Computed values

Within r2SCAN + spin-orbit coupling, electrons in scheelite LuNbO4 (I41/a) is found to have a thermoelectric power (TEP) at 900 K with doping of 1e+18 per cubic centimetre of -845 μV/K, a thermoelectric power (TEP) at 900 K with doping of 1e+19 per cubic centimetre of -646 μV/K, a thermoelectric power (TEP) at 900 K with doping of 1e+20 per cubic centimetre of -448 μV/K and a thermoelectric power (TEP) at 900 K with doping of 1e+21 per cubic centimetre of -249 μV/K. Electrons in Ba2SrWO6 (R-3) was studied in HSE06 + spin-orbit coupling, where its thermoelectric power (TEP) at 900 K with doping of 1e+18 per cubic centimetre equals -728 μV/K, its thermoelectric power (TEP) at 900 K with doping of 1e+19 per cubic centimetre equals -530 μV/K, its thermoelectric power (TEP) at 900 K with doping of 1e+20 per cubic centimetre equals -333 μV/K and its thermoelectric power (TEP) at 900 K with doping of 1e+21 per cubic centimetre equals -148 μV/K.